Computed values

DFT-PBEsol gives ScCu$_2$PS$_2$ (I4/mmm) (uniaxially strained by -1% along [100]) (remark: doubtful) an average Poisson strain of 0.297 %.
DFT-PBE predicts that CoNiSi4 (P4/mmm) (+2% uniaxial strain along [001]) has an average Poisson strain of -0.739 %.
rev-vdW-DF2 gives Ge2VSbTe5 (P3m1) (+1% uniaxial strain along [11-20]) an average Poisson strain of -0.295 %.
PBE+D3(BJ) gives MgBrI (P3m1) (uniaxially strained by +0.8% along [11$\bar{2}$0]) an average Poisson strain of -0.196 %.
DFT (r2SCAN) predicts that Li2BaTa2O7 (I4/mmm) (+1.5% uniaxial strain along [110]) has an average Poisson strain of -0.580 %.
PBE+D3(BJ) gives In$_2$Ga$_6$Se$_5$S$_3$ (P3m1) (uniaxially strained by -1.6% along [11$\bar{2}$0]) an average Poisson strain of 0.366 %.
DFT-PBEsol predicts that TiNiSi$_2$ (P4/mmm) (uniaxially strained by +2.4% along [001]) has an average Poisson strain of -0.692 %.
DFT-PBE gives ScInN2 (R-3m) (-1.5% uniaxial strain along [0001]) an average Poisson strain of 0.302 %.
DFT-PBE gives Co7Pd3 (P3m1) (-0.5% uniaxial strain along [1-100]) an average Poisson strain of 0.158 %.
DFT-PBE gives Al2AsP (P-4m2) (-1.5% uniaxial strain along [110]) an average Poisson strain of 0.498 %.
r²SCAN+rVV10 gives hexagonal BN (uniaxially strained by +3% along [0001]) an average Poisson strain of 0.009 %.
PBE+D3(BJ) gives Mn$_2$Sb$_2$Te$_5$ (P$\bar{3}$m1) (uniaxially strained by +0.75% along [11$\bar{2}$0]) an average Poisson strain of -0.217 %.
DFT-PBEsol gives Zr6CoAl2 (P-62m) (+3% uniaxial strain along [11-20]) an average Poisson strain of -0.825 %.
DFT-PBEsol gives YSc$_2$In$_2$N$_5$ (R$\bar{3}$m) (uniaxially strained by -2% along [1$\bar{1}$00]) an average Poisson strain of 0.518 %.
DFT-PBEsol predicts that In$_4$GaAl$_2$P$_7$ (R3m) (uniaxially strained by -1% along [0001]) has an average Poisson strain of 0.234 %.
DFT (r2SCAN) predicts that Ti$_2$Ta$_3$Nb$_3$C$_4$ (P3m1) (uniaxially strained by -1.5% along [0001]) has an average Poisson strain of 0.272 %.
DFT-PBEsol predicts that Ti$_4$CrAlN$_2$ (P$\bar{6}$m2) (uniaxially strained by +0.5% along [0001]) has an average Poisson strain of -0.082 %.
DFT (LDA) predicts that Sr$_2$CuO$_4$ (I4/mmm) (uniaxially strained by +1.5% along [001]) has an average Poisson strain of -0.350 %.
DFT-PBEsol gives AgNi (P4/mmm) (uniaxially strained by +2.4% along [001]) an average Poisson strain of -0.937 %.
DFT-PBE gives ZrWN$_2$ (P$\bar{6}$m2) (uniaxially strained by +2% along [0001]) an average Poisson strain of -0.430 %.
DFT-PBE gives Sn2Al (I4/mmm) (-4.5% uniaxial strain along [110]) an average Poisson strain of 2.486 %.
DFT-PBEsol predicts that Zr$_6$FeTe$_2$ (P$\bar{6}$2m) (uniaxially strained by +3% along [1$\bar{1}$00]) (remark: doubtful) has an average Poisson strain of -0.865 %.
PBE+D3(BJ) gives WMoSe3Te (P3m1) (-2.25% uniaxial strain along [1-100]) an average Poisson strain of 0.406 %.
DFT (LDA) gives TiNbAlC (P$\bar{3}$m1) (uniaxially strained by -1.2% along [1$\bar{1}$00]) an average Poisson strain of 0.265 %.